Calculated properties

Task: estimate the GW (G0W0 from r²SCAN) result for Sc2Pt2BiSb (space group F-43m) (start: r²SCAN).
Answer: calculated band gap 0.19 eV